Computed values

MACE-MPA-0 (machine-learned potential) gives gallium substituting for germanium (Ga(Ge)) (site 1 of 3) in Ge3 N8 Si3 [#9] (site fraction 1/6) a substitution energy of 0.07 eV. r2SCAN+rVV10 predicts that niobium substituting for titanium (Nb(Ti)) in O4 Ti1 Zr1 [#12] (site fraction 1/6) (remark: doubtful: it includes the strain energy of another functional's geometry) has a substitution energy of 2.09 eV. GGA-PBE gives lead substituting for bismuth (Pb(Bi)) in NiAs-type PtBi (site fraction 1/16) (remark: doubtful: it includes the strain energy of another functional's geometry) a substitution energy of 0.00 eV. r2SCAN meta-GGA gives antimony substituting for selenium (Sb(Se)) in a sheet of Pt1 S4 Se2 Sn2 (site fraction 1/6) (remark: doubtful: it includes the strain energy of another functional's geometry) a substitution energy of 1.43 eV. r2SCAN+SOC predicts that iodine substituting for sulfur (I(S)) in S2 Sn1 Ta1 [#194] (site fraction 1/16) (remark: doubtful: it includes the strain energy of another functional's geometry) has a substitution energy of 1.84 eV. WC predicts that copper substituting for palladium (Cu(Pd)) in Pd1 Te2 [#205] (site fraction 1/8) (remark: doubtful: it includes the strain energy of another functional's geometry) has a substitution energy of 1.01 eV. GGA-PBE predicts that S substituting for N (site 1 of 2) in β-Si3N4 [P63/m] (1 in 16) (remark: doubtful) has a substitution energy of 5.45 eV. PET-OMAD-S (machine-learned potential) predicts that lithium substituting for magnesium (Li(Mg)) in Mg2 O3 Zn1 [#164] (biaxial ε∥ = +1.2% in (0001) ({111} in cubic indices), 1/8 substitution) has a substitution energy of 2.07 eV. GGA-PBEsol gives hafnium substituting for lanthanum (Hf(La)) in F6 La1 Lu1 [#10] (site fraction 1/4) a substitution energy of 3.70 eV. r2SCAN meta-GGA gives iodine substituting for selenium (I(Se)) (next to 3 W) in S2 Se2 Ta1 W1 [#156] (site fraction 1/8) (remark: doubtful: it includes the strain energy of another functional's geometry) a substitution energy of 1.58 eV. DFT-LDA predicts that phosphorus substituting for oxygen (P(O)) (site 5 of 6) in Cd1 Mg2 O6 Zn3 [#156] (site fraction 1/18) (remark: doubtful: it includes the strain energy of another functional's geometry) has a substitution energy of 4.59 eV. GGA-PBEsol predicts that antimony substituting for sulfur (Sb(S)) (next to 3 Hf) in Hf1 S2 Se2 Sn1 [#156] (site fraction 1/8) (remark: doubtful: it includes the strain energy of another functional's geometry) has a substitution energy of 2.97 eV.